Compound	Space group	Theory	ΔH_mix relative to GeS2 (P63mc) and GeO2 (P63mc) [meV atom⁻¹]
Ge2SO3	Cm	RPA@r2SCAN	133.9